First-principles data

compound, case, theory, remark, result
Cl-covered Ge(110), "reaction GeCl2(g) + Cl* → GeCl3* (insertion in a surface bond) at a surface Ge atom, 1.36 nm² cell", ωB97M-V//r2SCAN+rVV10, not checked against measurements; includes the strain of a crowded layer, "activation energy from the adsorbed state 1.34 eV; transition-state energy relative to the separated reactants 0.88 eV; energy barrier of the reverse step 0.23 eV; Ea,overall (largest energy increase from any state to a later one) 1.34 eV"
H-Si(111) surface with each top Si atom singly terminated, "etch step (*Si)3Si(CH3) + HCl(g) → (*Si)2SiCl(CH3) + *SiH (HCl breaking the Si-Si back bond), simulation cell of 1.15 nm²", HSE06-D3(BJ)//r2SCAN+rVV10 with a CCSD(T) cluster correction, r2SCAN+rVV10 missed its lab check on barriers; a lower path may exist, activation energy from the adsorbed state 2.11 eV; transition-state energy relative to the separated reactants 1.96 eV; Ea (reverse) 1.68 eV; overall activation barrier ΔE‡ (largest uphill difference between any state and a subsequent one) 2.11 eV
"Si0.5Ge0.5(100)-p(2×2) buckled-dimer surface, no adsorbates", "etch step CH2F2(g) → CH2F (on 1 Ge) + F (on 1 Si) (CH2F2 breaking its C-F bond), simulation cell of 1.22 nm²", HSE06-D3(BJ)//r2SCAN+rVV10, not checked against measurements; one random arrangement of the alloy, activation energy from the adsorbed state 0.47 eV; transition-state energy relative to the separated reactants 0.21 eV; Ea (reverse) 2.57 eV; overall activation barrier ΔE‡ (largest uphill difference between any state and a subsequent one) 0.47 eV
bare GaP(110), "etch step CCl4(g) → CCl3 (near the surface, with no covalent bond to it) + Cl (on 1 Ga) (CCl4 breaking its C-Cl bond), 1.25 nm² cell", r2SCAN+rVV10, not checked against measurements, "activation energy from the adsorbed state 0.46 eV; transition-state energy relative to the separated reactants -0.02 eV; Eb,rev 0.28 eV; Ea,overall (largest rise from any state to a later one) 0.46 eV"
amorphous La2Si2O7, "reaction Si-O + NH3 → Si-NH2 + H-O of one molecule with one Si-O bond, at one 1.61 Å bond picked as typical, with the attacked Si bonded to 4 O, and the leaving O to 1 Si and 2 La at angles of 95° and 139° to the bond", PBE0-D3(BJ) on r2SCAN+rVV10 geometries, "barely checked against measurements; a learned potential made the glass; other bonds change too; probably about 0.2 eV too low, to judge by coupled cluster on molecules; the search is unsure in glasses with a metal; includes the molecule's move from another atom, where it may react more easily; the attacked bond doesn't fully break", activation energy Ea from the lowest-energy pre-reaction state at the bond 2.16 eV
pristine α-quartz SiO2(0001) reconstructed to close the surface with siloxane bridges, "reaction N2H4 → NHNH2* + H* (dissociative adsorption), in-plane supercell area of 1.44 nm²", HSE06-D3(BJ)//r2SCAN+rVV10 with a ωB97M-V cluster correction, r2SCAN+rVV10 missed its lab check on barriers; another bond may react more easily; may be largely strain; the saddle covers only part of the step; the saddle may be that of another motion, activation energy from the adsorbed state 2.55 eV; transition-state energy relative to the separated reactants 2.19 eV
(0001)-oriented β-Si3N4 covered by OH and NH species at respective areal densities of 6.0 and 6.0 per nm², "etch step (*N)SiF3 + HF(g) + HF(g) → *NH + HF(g) + SiF4(g) (HF breaking the last Si-N back bond, with a second HF as the proton's relay; once the site has reacted with 2 HF), simulation cell of 1.50 nm²", rev-vdW-DF2//r2SCAN+rVV10, "r2SCAN+rVV10 missed its lab check on barriers; the adsorbed state has already changed a bond; the surface is metastable, as it has a lower form", activation energy from the adsorbed state 1.45 eV
clean GaAs(110) surface, "reaction Ga(C2H5)3(g) → Ga(C2H5)2* + C2H5* (dissociative adsorption; Ga(C2H5)2 goes to the As atom and C2H5 to the Ga atom) at two bonded surface atoms (bare Ga and bare As), A = 1.35 nm² per surface cell", r2SCAN+rVV10, this method missed its lab check on barriers; no saddle was found; the barrier from the intact adsorbed state is unknown, ΔE‡ (from the start of the path) 0.00 eV
clean Ir(111), "reaction CoCp2 → Co(C5H5)* + C5H5* (dissociative adsorption), A = 1.02 nm² per surface cell", rev-vdW-DF2//r2SCAN+rVV10, r2SCAN+rVV10 missed its lab check on barriers; a higher saddle may lie on the way; the saddle covers only a later part of the step; the saddle may be that of another motion, activation energy from the adsorbed state 0.85 eV; transition-state energy relative to the separated reactants -0.84 eV
monoclinic ZrO2(001) hydroxylated to 7.5 bridging OH/nm², "reaction O-H* + TaCl5 → O-TaCl4* + HCl (first ligand exchange), in-plane supercell area of 1.07 nm²", r2SCAN+rVV10, this method missed its lab check on barriers; a higher saddle may lie on the way; a lower path may exist; the saddle may be that of another motion, activation energy (from an intermediate) 1.49 eV; transition-state energy relative to the separated reactants -1.10 eV; reverse barrier from an intermediate 1.29 eV
"4H-SiC(0001), with one OH on each top Si atom", "reaction O-H* + Ti(NMe2)4 → O-Ti(NMe2)3* + HNMe2 (first ligand exchange), 0.98 nm² cell", r2SCAN+rVV10, this method missed its lab check on barriers; on the hexagonally stacked one of this polytype's two terraces, "activation energy from the adsorbed state 0.19 eV; transition-state energy relative to the separated reactants -0.55 eV; Eb,rev referenced to the adsorbed products 0.26 eV"
Cl-covered Ge(001)-2×1, "reaction P(SiH3)3(g) + Cl* → P(SiH3)2* + SiH3Cl(g) (exchange with a surface group; the two bonds swap partners) at a surface Sn atom next to Ge, A = 2.56 nm² per surface cell", ωB97M-V//r2SCAN+rVV10, not checked against measurements, "activation energy from the adsorbed state 0.71 eV; transition-state energy relative to the separated reactants 0.05 eV; Eb,rev referenced to the adsorbed products 0.96 eV; overall activation energy, largest rise from any state to a later one, with desorption included 0.71 eV"
amorphous InGaZnO4 with 6.9 OH per nm², "etch step *Zn + *OH + HF(g) + NH3(g) → *Zn-F + H2O(g) + NH3(g) (HF turning OH into H2O, with NH3 as the proton's relay, with its F going to Zn), 1.16 nm² cell", r2SCAN+rVV10, "not checked against measurements; a higher saddle may lie on the way; one patch of a glass that a learned potential made; the saddle covers only a later part of the step; the surface is metastable, as it has a lower form", ΔE‡ relative to the initial state 0.05 eV; transition-state energy relative to the separated reactants -1.82 eV
hydroxylated m-HfO2(001) (7.6 bridging OH nm⁻²), "reaction O-H* + Ta(NMe2)5 → O-Ta(NMe2)4* + HNMe2 (first ligand exchange), A = 1.06 nm² per surface cell", RPBE//r2SCAN+rVV10, r2SCAN+rVV10 missed its lab check on barriers; crowded by its periodic images, "activation energy from the adsorbed state 1.87 eV; transition-state energy relative to the separated reactants 2.87 eV; Eb,rev referenced to the adsorbed products 0.26 eV"
Ti(0001) + 3.4 I nm⁻² (terrace), "etch step *TiI + *I → TiI2(g) (the Ti is an adatom, and takes I from the terrace), surface area of 1.19 nm² per cell", RPBE//r2SCAN+rVV10, not checked against measurements; its electronic state is in doubt; r2SCAN+rVV10's magnetism here may be an artefact; the saddle may be that of another motion, reaction barrier -0.02 eV
amorphous Na2Si2O5, "reaction Na-O + NH3 → Na-NH2 + H-O of one molecule with one Na-O bond, at the bond with the lowest transition state found", rev-vdW-DF2 on r2SCAN+rVV10 geometries, "barely checked against measurements; a learned potential made the glass; probably about 0.2 eV too low, to judge by coupled cluster on molecules; the search is unsure in glasses with a metal", activation energy Ea from the lowest-energy pre-reaction state at the bond 1.06 eV